At the r2SCAN meta-GGA level, an O atom (bonded to 3 Ga; 2.33 Å from the defect) at an O vacancy holding two H (charge 0; as two H on metals; the missing O was bonded to 3 Ga; nearest metals Ga at 1.9 Å, Ga at 2.2 Å, Ga at 2.6 Å, Ga at 2.7 Å and Ga at 2.9 Å) in amorphous Ga2O3 (remark: such values missed their lab check; a learned potential made the glass) shows a ¹⁷O QCC (C_Q) of 5.01 MHz and an EFG asymmetry parameter η of 0.47.

According to DFT (PBEsol), Fe at the Mo Σ3 (112) symmetric tilt GB with [11̄0] tilt axis (bcc) (0.73 nm² per solute atom) (remark: the same calculation in r2SCAN missed its lab check) has a ΔE_seg for the most stable segregation site, bulk Mo substitutional reference (negative = attractive) of -0.21 eV.

At the r2SCAN+rVV10 on rev-vdW-DF2 geometries level, an ordered monolayer of the phosphonic acid C10H6F17O3P (R-PO(OH)2 → RPO3H* + ½ H2, R = 1H,1H,2H,2H-perfluorodecyl) on bare (111)-oriented aluminum surface (remark: this kind of calculation missed its lab check) shows an optimal packing density among 2.42, 2.9 and 3.63 (lowest energy per molecule) of 3.63 molecules/nm².

At the TASK level, N on O's site with added H near the interface of amorphous Al2O3 on amorphous InGaZnO4 (0.2 Å into the amorphous InGaZnO4 from interface 1) (remark: one site in one model; a metastable level in HSE06; the glass itself may hold the carrier; the passivant doesn't stay bonded at the defect; includes a wider rearrangement of the stack; its depth differs with its charge; the same calculation in HSE06 missed its lab check) shows a thermodynamic transition level ε(+4/+3) relative to the valence band maximum of amorphous InGaZnO₄ of 1.66 eV.

According to r2SCAN+rVV10, the reaction Si-O + HCl → Si-Cl + H-O of one molecule with one Si-O bond in amorphous SiO2 of ordinary density, built by bond switching (at one 1.62 Å bond picked for a low transition state, with the attacked Si bonded to 4 O, and the leaving O to 2 Si at an angle of 122° to the bond) (remark: this method missed its lab check on reaction energies; the glass is a bond-switching model; the attacked bond doesn't fully break) has a ΔrG at 25 °C and gas partial pressures of 1 bar each of 0.75 eV, a ΔrG at 400 °C and gas partial pressures of 1 bar each of 1.35 eV and a ΔrG at 900 °C and gas partial pressures of 1 bar each of 2.11 eV.

According to r2SCAN with HSE06 band edges, a Pt interstitial defect (Ptᵢ) in cubic boron nitride (BN) (F4̄3m, cubic) (remark: a lower state may be missing; the guest may have taken a host atom's site; not converged with the cell's size) has a zero-phonon line (ZPL) for hole capture at q = 0 of 2.91 eV, a reorganization energy for hole capture by the q = 0 defect of 0.62 eV, a mean energy of the phonons coupled to hole capture by a centre of charge 0 of 123 meV, a Huang–Rhys factor S (lower bound, hole capture, q = 0) of 5.0, a classical barrier for nonradiative hole capture in charge state 0 of 2.12 eV and a 300 K emission peak width (FWHM) for capture of a VBM hole by the 0 charge state of 0.66 eV.

According to r2SCAN meta-GGA, an O atom (bonded to 3 In; 3.57 Å from the defect) at an O vacancy (charge +2; the missing O was bonded to 3 In and 1 Zn; nearest metals In at 2.2 Å, Zn at 2.2 Å, In at 2.5 Å, In at 2.5 Å and Zn at 3.2 Å) in amorphous indium-zinc oxide (1:2 In:Zn) (remark: not checked against measurements; a learned potential made the glass; includes a lasting rearrangement of the glass; without the cell's charged background, about 0.2 eV higher per unit of positive charge; with the core hole its sign may differ) has an initial-state O 1s core-level shift (CLS) from the mean O binding energy in the defect-free film of -0.14 eV and an initial-state ΔBE(O 1s) vs. the same atom without the defect of 0.12 eV.

According to collision-limit rate theory on ωB97M-V//ωB97X-D3(BJ), the homogeneous gas reaction in which TaHF₄ and AlH₃ swap ligands to yield TaH₂F₃ and AlH₂F (remark: not checked against measurements; no saddle was found, and the real rate may be far lower; the pair may be trapped as a complex) has a log10 rate constant (upper bound, cm3 molecule-1 s-1, 100 °C, high-P limit) of -9.4, a log10 rate constant (upper bound, cm3 molecule-1 s-1, 200 °C, high-P limit) of -9.4, a log10 rate constant (upper bound, cm3 molecule-1 s-1, 300 °C, high-P limit) of -9.3 and a log10 rate constant (upper bound, cm3 molecule-1 s-1, 400 °C, high-P limit) of -9.3.